First-principles data

Task: estimate the HSE06-D3(BJ)//r²SCAN+rVV10 result for the reaction O-Zr(C5H5)(NMe2)2* + O3 → O-Zr(C5H5)(NMe2)(NMeCH2-OOOH)* (oxidant's insertion; following O-H* + ZrCp(NMe2)3 → O-Zr(C5H5)(NMe2)2* + HNMe2; the grafted Zr is bonded to one O of the surface) on α-cristobalite SiO2(101) surface with a single-silanol density of 4.9 nm⁻² (in-plane supercell area 1.63 nm²) (remark: not checked against measurements; a higher saddle may lie on the way; a lower path may exist; an electron probably moves on adsorption; one determinant describes ozone poorly; the surface has already gained unpaired spins).
Answer: activation energy from the adsorbed state 0.59 eV and overall barrier height, largest energy difference between any state and a later, higher one 0.59 eV

Q: What does RPBE//r²SCAN+rVV10 give for the etch step (*Ge)2(*GeH)GeF + F(g) → (*Ge)(*GeH)GeF2 + *Ge• (F• breaking the Ge-Ge back bond) on Ge(100) 2×1 with both atoms of every dimer bearing one H (1.28 nm² slab cell) (remark: r2SCAN+rVV10 missed its lab check on barriers; a barrierless path may exist; a lower path may exist; its electronic state is in doubt; semilocal DFT tends to lower or remove radicals' barriers; the etchant has already bound at the start; the saddle may be that of another motion)?
A: The activation barrier relative to the initial state is 0.06 eV and the energy of the transition state relative to the isolated reactants is -2.85 eV.